Simulation summary

CsZnSb (P63/mmc)
functional: PBEsol
elastic constant C13: 7.73 GPa
elastic constant C33: 39.26 GPa
elastic constant C44: 11.99 GPa
isotropic Poisson ratio (VRH): 0.227
vL (polycrystal): 3.182 km/s
transverse elastic wave velocity in the polycrystal: 1.891 km/s

Co₂IrAl₃ (P4/mmm, no. 123)
functional: HSE06
elastic constant C13: 121.6 GPa
elastic constant C33: 238.5 GPa
elastic constant C44: 145.2 GPa
highest spin magnetic moment among all atomic sites: 0.840 μB
isotropic Poisson ratio (VRH): 0.229
vL (polycrystal): 6.177 km/s

LuHBr2 (P63/mmc)
functional: r2SCAN+D3(BJ)
elastic constant C13: 6.58 GPa
elastic constant C33: 31.60 GPa
elastic constant C44: 6.67 GPa
isotropic Poisson ratio (VRH): 0.246

Sr₂AsPS₆ (R3, no. 146)
functional: r2SCAN+D3(BJ)
elastic constant C13: 8.81 GPa
elastic constant C33: 25.08 GPa
elastic constant C44: 2.17 GPa
isotropic Poisson ratio (VRH): 0.371

ZnAlPS (R3m, no. 160)
functional: PBEsol
elastic constant C13: 45.62 GPa
elastic constant C33: 155.6 GPa
elastic constant C44: 35.65 GPa
isotropic Poisson ratio (VRH): 0.287
vL (polycrystal): 6.448 km/s
transverse elastic wave velocity in the polycrystal: 3.527 km/s

In₂Al₃Sb₅ (I-4m2, no. 119)
functional: PBEsol
elastic constant C13: 37.67 GPa
elastic constant C33: 70.27 GPa
elastic constant C44: 32.24 GPa
isotropic Poisson ratio (VRH): 0.281
HV (empirical estimate): 3.812 GPa
vL (polycrystal): 4.123 km/s

LaPtBiO₆ (P312, no. 149)
functional: HISS
elastic constant C13: 109.7 GPa
elastic constant C33: 168.3 GPa
elastic constant C44: 65.48 GPa
isotropic Poisson ratio (VRH): 0.329
vL (polycrystal): 5.278 km/s
transverse elastic wave velocity in the polycrystal: 2.666 km/s

AuLiCu₂ (P4/mmm, no. 123)
functional: HISS
elastic constant C13: 83.46 GPa
elastic constant C33: 135.6 GPa
elastic constant C44: 50.85 GPa
isotropic Poisson ratio (VRH): 0.329
vL (polycrystal): 3.720 km/s
transverse elastic wave velocity in the polycrystal: 1.878 km/s

MgTi₂Mo (P4/mmm, no. 123)
functional: HSE06
elastic constant C13: 66.07 GPa
elastic constant C33: 102.5 GPa
elastic constant C44: 7.44 GPa
isotropic Poisson ratio (VRH): 0.391
vL (polycrystal): 5.105 km/s
transverse elastic wave velocity in the polycrystal: 2.157 km/s

ZrSiC₂ (P6₃mc, no. 186)
functional: vdW-DF2
elastic constant C13: 75.54 GPa
elastic constant C33: 311.3 GPa
elastic constant C44: 19.79 GPa
isotropic Poisson ratio (VRH): 0.343
vL (polycrystal): 6.869 km/s
transverse elastic wave velocity in the polycrystal: 3.355 km/s

Mg₂Cd₅Te₇ (R3m, no. 160)
functional: PBEsol
elastic constant C13: 27.10 GPa
elastic constant C33: 63.67 GPa
elastic constant C44: 11.49 GPa
isotropic Poisson ratio (VRH): 0.349
vL (polycrystal): 3.307 km/s
transverse elastic wave velocity in the polycrystal: 1.592 km/s

Al₂S₂Te (I4₁md, no. 109)
functional: PBEsol
elastic constant C13: 14.98 GPa
elastic constant C33: 51.66 GPa
elastic constant C44: 21.77 GPa
isotropic Poisson ratio (VRH): 0.210
vL (polycrystal): 4.080 km/s
transverse elastic wave velocity in the polycrystal: 2.472 km/s